Simulation summary

isolated neutral P–Xe atom pair, state: lowest found, energy reference: free atoms / scalar-relativistic r2SCAN (remark: not checked against measurements) / V(r = 2 Å): 3.914 eV / V(r = 2.2 Å): 2.197 eV / V(r = 2.4 Å): 1.565 eV / V(r = 2.6 Å): 1.176 eV / V(r = 2.8 Å): 0.655 eV / V(r = 3 Å): 0.355 eV
reaction Zn(iPr-amd)(C2H5)* → Zn(C2H5)* + iPr-amd* on Cu(111), iPr-amd: N,N'-diisopropylacetamidinate / harmonic transition-state theory on r2SCAN+rVV10//rev-vdW-DF2 (remark: the same calculation in rev-vdW-DF2 missed its lab check on barriers) / log10 of the forward rate constant in s⁻¹ at 200 °C: 12.1 / log10 of the forward rate constant in s⁻¹ at 300 °C: 12.2 / log10 of the forward rate constant in s⁻¹ at 400 °C: 12.2 / log10(k_rev/s⁻¹) at 300 °C, per site at unit coverages: 9.8 / log10 of the reactive sticking coefficient at 300 °C: 0.0
Al (Fm-3m), H migration by the interstitial mechanism / r2SCAN+rVV10 on rescaled r2SCAN geometries (remark: the same calculation in r2SCAN missed its lab check on activation energies) / 3D migration energy barrier Em without zero-point correction: 0.22 eV / Em for 3D diffusion (incl. r2SCAN ZPE): 0.19 eV
gas-phase ion-pair dissociation e⁻ + SbOCl2 → SbCl2⁺ + O⁻ + e⁻ / B2GP-PLYP-D3(BJ)//ωB97X-D3(BJ) (remark: not checked against measurements) / 0 K thermochemical threshold energy: 9.75 eV
gas-phase reaction Ru(CO)4(CNMe) → Ru(CO)3(CNMe) + CO, CNMe: methyl isocyanide / a collision-limit estimate on CCSD(T)//PBE0-D3(BJ) (remark: not checked against measurements) / maximum possible log10 k∞ at 200 °C, k∞ in s⁻¹: 4.9 / maximum possible log10 k∞ at 300 °C, k∞ in s⁻¹: 7.3 / maximum possible log10 k∞ at 400 °C, k∞ in s⁻¹: 8.9
amorphous In-Ga-O with In:Ga = 1:1, O atom (bonded to 1 In and 2 Ga; to 2 In and 2 Ga without the defect; 3.51 Å from the defect) at interstitial H (charge -1; as H on metal; nearest metals Ga at 1.7 Å, Ga at 2.2 Å, In at 2.3 Å, In at 2.9 Å and Ga at 3.1 Å) / LAK on r2SCAN geometries (remark: such values missed their lab check; a learned potential made the glass; usually not the lowest form at this charge; includes a lasting rearrangement of the glass) / ¹⁷O quadrupolar coupling constant C_Q: 4.35 MHz
amorphous In-Ga-O with In:Ga = 1:5, Ga atom (bonded to 5 O; 3.24 Å from the defect) at interstitial H (charge -1; as H on metal; nearest metals Ga at 1.6 Å, Ga at 2.6 Å, Ga at 3.1 Å, Ga at 3.2 Å and Ga at 3.3 Å) / r²SCAN (remark: such values missed their lab check; a learned potential made the glass; usually not the lowest form at this charge) / gallium-71 quadrupolar coupling C_Q: 24.7 MHz / EFG tensor asymmetry: 0.83
4-atom Ti nucleus on a Ta(110) substrate, without surface reaction / RPBE (remark: the same calculation in r2SCAN+rVV10 missed its lab check; its magnetic state differs between methods) / energy of the heaped or upright form less the flat-lying form: 2.42 eV
titanium disilicide (Fddd), bromine trapped by the silicon vacancy, Br adjacent to 5 Ti and 9 Si, including the cost of creating the Si vacancy, relative to gas-phase Br2 and pure silicon / PBEsol on rescaled r2SCAN geometries (remark: not checked against measurements) / E_sol (no ZPE): 1.50 eV / solution energy with zero-point vibrational energy (ZPVE) evaluated at the r2SCAN level: 1.52 eV
a regular Si-O bond near the interface of amorphous HfO2 on amorphous SiO2, 1.3 Å into the amorphous SiO2 from interface 1, total charge 0, reaction: Si-O + H2 → Si-H + H-O / r²SCAN (remark: one path at one site in one model; the products have a lower arrangement; not checked against measurements) / reverse barrier: 0.94 eV / ΔE_rxn: 3.02 eV
the aqueous equilibrium [SbF5(H2O)] + F⁻ ⇌ [SbF6]⁻ + H2O / PBE0-D3(BJ)/SMD//B3LYP-D4 with no outer waters (remark: the same calculation in ωB97M-V/SMD missed its lab check; the method's mean absolute error on like measurements is 8.8 log units) / log10 of the complex formation constant at 25 °C: 28.0
gas-phase ion-pair formation e⁻ + Ti(OEt)2 → Ti(OEt)⁺ + OEt⁻ + e⁻ / r2SCAN-D4//ωB97X-D3(BJ) (remark: not checked against measurements) / 0 K thermochemical threshold energy: 9.26 eV
outdiffusion of boron at the CoSi2(111) surface with Si termination, 2.0 B atoms/nm², from the most stable subsurface site within 2.58 Å of the surface to the most stable surface site / BEEF-vdW + harmonic transition-state theory on rescaled rev-vdW-DF2 geometries and vibrations (remark: not checked against measurements; the thin clean slab is slightly more stable with its upper planes slid; metastable, as a structure with a displaced host atom lies over 1 eV lower) / lg(k/s⁻¹) at 200 °C: 9.5 / lg(k/s⁻¹) at 300 °C: 10.1 / lg(k/s⁻¹) at 400 °C: 10.5
isolated neutral Sb–Lu atom pair, putative electronic ground state / scalar-relativistic r2SCAN / energy of the highest occupied orbital at an internuclear distance of 1.5 Å: -4.43 eV / energy of the highest occupied orbital at an internuclear distance of 1.6 Å: -4.45 eV / energy of the highest occupied orbital at an internuclear distance of 1.8 Å: -4.55 eV / energy of the highest occupied orbital at an internuclear distance of 2 Å: -4.73 eV / energy of the highest occupied orbital at an internuclear distance of 2.2 Å: -4.82 eV / energy of the highest occupied orbital at an internuclear distance of 2.4 Å: -4.46 eV
ZrO2 (Pca2₁) doped with Si at 6.25% of the cation sublattice, no applied stress, one quasirandom Zr30Si2O64 supercell, lowest-energy route found for polarity inversion of 32 f.u., path unconstrained / GGA-PBEsol (remark: not checked against measurements; the path passes a structure below both polar states) / transition-state energy for polarization switching, relative to the initial polar state: 5.7 meV per formula unit
clean surface of InGaZnO4 in the amorphous phase, Al atom (in C4H10Al; bonded to 2 C, and to 2 O of the surface) of reacted AlEt3 (split into C4H10Al (on O) and C2H5 (on Ga)), 0.86 nm⁻² coverage / PBEsol ΔSCF on r2SCAN+rVV10 geometries (remark: its lab check passed, but had no case like this; one small patch, and a learned potential made the glass; its calibration, in a metal, may not carry over; other products may be lower) / EB(Al 2p3/2) (adsorbate-free surface E_vac = 0, calibrated to one experimental line): 78.06 eV